- gaseous GeCl3(NC4H8), name: trichloro(pyrrolidino)germane: binary-encounter-Bethe (BEB) theory on Hartree-Fock orbitals with an ωB97M-V threshold (remark: not checked against measurements) total ionization cross section at an incident electron energy of 10 eV 0.134 Å², total ionization cross section at an incident electron energy of 12 eV 0.427 Å², total ionization cross section at an incident electron energy of 15 eV 2.24 Å², total ionization cross section at an incident electron energy of 20 eV 7.38 Å², total ionization cross section at an incident electron energy of 30 eV 15.0 Å², total ionization cross section at an incident electron energy of 50 eV 21.5 Å²
- amorphous Ga-Zn-O with Ga:Zn = 5:1, O atom (bonded to 3 Ga; 2.77 Å from the defect) at interstitial H (charge -1; as H on metal; nearest metals Ga at 1.7 Å, Ga at 2.0 Å, Ga at 2.2 Å, Ga at 2.7 Å and Ga at 2.9 Å): LAK on r2SCAN geometries (remark: such values missed their lab check; a learned potential made the glass; usually not the lowest form at this charge) ¹⁷O NMR quadrupolar coupling parameter C_Q 5.80 MHz
- hexagonal gallium(III) nitride, sodium on the gallium site (Na_{Ga}), charge -1, spin 1/2, about Cs symmetry, nucleus: N with 4 Ga at 1.94 to 1.96 Å, 2.93 Å from the atom with the most spin, mean of 2 alike: r2SCAN on HSE06 geometries (remark: in a test radical the isotropic part was over 25% off the all-electron value) isotropic part of the nitrogen-14 hyperfine tensor 5.06 MHz, dipolar hyperfine coupling T of ¹⁴N (A∥ = A_iso + 2T) 2.92 MHz
- Ru(0001), with a full layer of H in fcc hollows, Ta atom (in C10H31N5Ta, which has no bond to the surface; bonded to 5 N) of reacted Ta(NMe2)5 (turned into C10H31N5Ta (with H from the slab, with no bond to the surface)), coverage 0.99 per nm²: r2SCAN on r2SCAN+rVV10 geometries (remark: other products may be lower; the hole is probably overscreened in this small cell; a charge-transfer final state, so the main line may lie higher) atoms-in-molecules (AIM) charge on Ta with the core vacancy present and its charge counted 2.06 e, Bader electrons gained by the adsorbate upon core-hole creation (overestimates the charge transfer) 1.01
- Si(110) with a single hydrogen atom chemisorbed on each first-layer silicon atom, etch step (*Si)(*SiH)2SiH + HF(g) + HF(g) → (*Si)(*SiH)2SiF + HF(g) + H2(g) (HF replacing H, with a second HF as the proton's relay), 1.25 nm² cell: HSE06-D3(BJ)//r2SCAN+rVV10 with a CCSD(T) cluster correction (remark: not checked against measurements) coadsorption energy E_coads of both reactant molecules (negative = bound) -0.39 eV, ΔE (separated reactants → separated products) -0.91 eV, reaction energy ΔE_r (free reactants to adsorbed products, desorption excluded) -1.21 eV, E(both gaseous products desorbed) − E(both adsorbed) 0.30 eV
- Q³ α-cristobalite SiO2(101) surface (4.9 SiOH nm⁻²), band of the O-H stretch of OH bonded to Si (2 modes per cell) at the reacting site before the step O-H* + SiH3(NiPr2) → O-SiH3* + HNiPr2, 1.6 nm² cell: rev-vdW-DF2 (remark: not checked against measurements) out-of-plane IR intensity per cell 6.0 km/mol
- gas-phase reaction AgCl(vtms) → AgCl + SiMe3(vinyl), vtms: vinyltrimethylsilane: PBE0-D3(BJ) (remark: not checked against measurements) BDE at 298 K 129.5 kJ/mol, reaction entropy at a temperature of 298 K and a pressure of 1 bar 153 J/(mol K)
- reaction Ti(N(CH3)2)4* + H* → Ti(N(CH3)2)3* + HN(CH3)2* on Si-terminated C49-TiSi2(021) (axes a < c < b): optB88-vdW//rev-vdW-DF2 (remark: the same calculation in rev-vdW-DF2 missed its lab check; the saddle is only one stage's, and another may be higher; DFT didn't follow the whole path) E_act vs. separately adsorbed reactants 0.89 eV
- gaseous IrClBr, name: bromochloroiridium: PBE0-D3(BJ)//ωB97X-D3(BJ) (remark: not checked against measurements; a ground state's spin is unsure) IE_ad 9.59 eV
- isolated neutral Ti–Co atom pair, lowest electronic state found, relative to the separate atoms: scalar-relativistic LDA (remark: not checked against measurements) interatomic potential energy U(r) at r = 0.2 Å 10968.4 eV, interatomic potential energy U(r) at r = 0.25 Å 6687.2 eV, interatomic potential energy U(r) at r = 0.3 Å 4276.1 eV, interatomic potential energy U(r) at r = 0.35 Å 2874.5 eV, interatomic potential energy U(r) at r = 0.4 Å 2026.0 eV, interatomic potential energy U(r) at r = 0.45 Å 1475.6 eV
- amorphous In2O3, H atom (neighbours In at 1.89 Å (which has 5 O), In at 1.90 Å (4 O); nearest O at 2.42 and 2.44 Å) at interstitial H (charge -1; as H on metal; nearest metals In at 1.9 Å, In at 1.9 Å, In at 2.6 Å, In at 2.6 Å and In at 3.8 Å): r²SCAN (remark: such values missed their lab check, which had only other elements; a learned potential made the glass; usually not the lowest form at this charge) ²H quadrupole coupling constant C_Q 0.045 MHz, η_Q 0.48
- *MoOBr2 → *MoBr2 + *O over Mo(111): r2SCAN+rVV10//rev-vdW-DF2 (remark: the same calculation in rev-vdW-DF2 missed its lab check) activation barrier relative to the adsorbed reactant 0.56 eV
- isolated neutral Mg–Sb atom pair, lowest electronic state found: scalar-relativistic r2SCAN (remark: the basis may hold a barely bound electron too tightly) HOMO level at 0.4 Å separation 0.12 eV
- (30-32)[1-210] symmetric tilt grain boundary in AlB2-type TiB2: RPBE (remark: not checked against measurements; the cut leaves faces that lie above the crystal's plain ones) W_sep (work of separation) 5.82 J m⁻²
- substitutional N at the O site in amorphous InGaZnO4, at an O site originally bonded to Ga at 1.89 Å, Zn at 1.95 Å, In at 2.12 Å, Fermi level at the conduction band minimum, against ½N2 and ½O2: DD-PBE0 (remark: a learned potential made the glass; not checked against measurements, and a related check on crystals missed; a single hole may be bound too weakly; one site in one model) charged-state formation energy (q = 0) 4.74 eV
- carbon interstitial (C_i) in the vicinity of the SiO2–4H-SiC(1-100) interface, 0.2 Å into the 4H-SiC from interface 1, bonded to 1 C + 1 O at charge +2, bonded to 1 C + 1 O + 1 Si at charge -4: HSE06 (remark: one site in one model; its depth differs with its charge; this method missed its lab check) isotropic O-17 hyperfine coupling constant of the atom with the largest spin density, charge state +1 -33.4 MHz